{"compound": "vacancy-ordered double perovskite Cl₆Cs₂Ti", "method": "r²SCAN+rVV10", "E_f [eV/atom]": -2.24, "lab value": "formation enthalpy = -1797 kJ/mol"}